Calculated properties

Formula, Symmetry, Method, Result
cubic TiMnRhSi, F-43m, GGA-PBEsol, single-crystal elastic constant C44 112.5 GPa; Poisson's ratio (Hill) 0.283; longitudinal wave speed cL in a polycrystal 7.198 km/s; S-wave velocity of the polycrystalline material 3.959 km/s; ΘD (elastic) 567.9 K
tetragonal Ag2AuTlTiTe4, P-42m, optB88-vdW, single-crystal elastic constant C44 -5.49 GPa
trigonal Ba3SSe2, P-3m1, PET-MAD-S 1.6 (machine-learned potential), single-crystal elastic constant C44 31.11 GPa; Poisson's ratio (Hill) 0.247; longitudinal wave speed cL in a polycrystal 3.979 km/s; S-wave velocity of the polycrystalline material 2.306 km/s; ΘD (elastic) 232.2 K
hexagonal Co6SiGe2, P-62m, MACE-MPA-0 (machine-learned potential), single-crystal elastic constant C44 87.69 GPa; Poisson's ratio (Hill) 0.339; longitudinal wave speed cL in a polycrystal 5.948 km/s; S-wave velocity of the polycrystalline material 2.937 km/s; ΘD (elastic) 437.2 K
tetragonal BeCdSi2As4, I-4, PET-MAD-S 1.6+D3(BJ) (machine-learned potential), single-crystal elastic constant C44 56.47 GPa; Poisson's ratio (Hill) 0.252; longitudinal wave speed cL in a polycrystal 5.293 km/s; S-wave velocity of the polycrystalline material 3.048 km/s; ΘD (elastic) 364.9 K
rhombohedral TiNbC2, R3m, SevenNet-0 (machine-learned potential), single-crystal elastic constant C44 98.80 GPa; Poisson's ratio (Hill) 0.310; longitudinal wave speed cL in a polycrystal 8.141 km/s; S-wave velocity of the polycrystalline material 4.268 km/s; ΘD (elastic) 639.9 K
tetragonal Sn2Si3C4Ge, I-4m2, MACE-MPA-0 (machine-learned potential), single-crystal elastic constant C44 69.06 GPa; Poisson's ratio (Hill) 0.307; HV (empirical estimate) 8.839 GPa; longitudinal wave speed cL in a polycrystal 6.504 km/s; S-wave velocity of the polycrystalline material 3.430 km/s; ΘD (elastic) 465.4 K
rhombohedral Mg2IrCu3, R-3m, SevenNet-0 (machine-learned potential), single-crystal elastic constant C44 35.96 GPa; Poisson's ratio (Hill) 0.351; longitudinal wave speed cL in a polycrystal 4.655 km/s; S-wave velocity of the polycrystalline material 2.227 km/s; ΘD (elastic) 303.1 K
hexagonal ZrNi6Si4, P-6m2, GGA-PBEsol, single-crystal elastic constant C44 102.1 GPa; Poisson's ratio (Hill) 0.315; longitudinal wave speed cL in a polycrystal 6.770 km/s; S-wave velocity of the polycrystalline material 3.518 km/s; ΘD (elastic) 512.7 K
Pb4HgTeSe4, I4/m, GFN1-xTB (tight binding), single-crystal elastic constant C44 15.59 GPa; Poisson's ratio (Hill) 0.285; longitudinal wave speed cL in a polycrystal 3.829 km/s; S-wave velocity of the polycrystalline material 2.099 km/s; ΘD (elastic) 234.8 K
cubic Ta2MnRu, Fm-3m, HSE, single-crystal elastic constant C44 121.5 GPa; Poisson's ratio (Hill) 0.284; longitudinal wave speed cL in a polycrystal 5.582 km/s; S-wave velocity of the polycrystalline material 3.066 km/s; ΘD (elastic) 413.5 K
rhombohedral BaAu2Ni, R-3m, MACE-MPA-0 (machine-learned potential), single-crystal elastic constant C44 13.68 GPa; Poisson's ratio (Hill) 0.313; longitudinal wave speed cL in a polycrystal 2.829 km/s; S-wave velocity of the polycrystalline material 1.476 km/s; ΘD (elastic) 168.2 K
MgCdZn2O4, P-42m, SevenNet-0 (machine-learned potential), single-crystal elastic constant C44 53.44 GPa; Poisson's ratio (Hill) 0.367; longitudinal wave speed cL in a polycrystal 5.617 km/s; S-wave velocity of the polycrystalline material 2.575 km/s; ΘD (elastic) 363.1 K
Zn3InAlS6, R3m, rVV10, single-crystal elastic constant C44 13.64 GPa; Poisson's ratio (Hill) 0.343
rhombohedral Cd2HgMgS4, R3m, PET-OMat-S (machine-learned potential), single-crystal elastic constant C44 15.50 GPa; Poisson's ratio (Hill) 0.349; longitudinal wave speed cL in a polycrystal 4.036 km/s; S-wave velocity of the polycrystalline material 1.943 km/s; ΘD (elastic) 220.8 K
rhombohedral Cu2TeCl6, R-3, PET-MAD-S 1.6+D3(BJ) (machine-learned potential), single-crystal elastic constant C44 5.78 GPa; Poisson's ratio (Hill) 0.284